{"formula": "monoclinic GeN₂OSi", "sg": "P2₁", "xc": "DFT-r2SCAN", "mean interatomic distance between silicon and its 4 nearest neighbouring atoms [Å]": 1.702, "mean interatomic distance between germanium and its 4 nearest neighbouring atoms [Å]": 1.807}
{"formula": "Si5Ge3", "sg": "Cm", "xc": "DFT-r2SCAN", "mean interatomic distance between silicon and its 4 nearest neighbouring atoms [Å]": 2.385, "mean interatomic distance between germanium and its 4 nearest neighbouring atoms [Å]": 2.397}